Simulation summary

Task: estimate the DFT-HSE06 result for AsAu4Cs2P (Amm2, #38).
Answer: ΔH_mix relative to CsAu2P (Cmcm) and CsAu2As (Cmcm) 3.460 meV atom⁻¹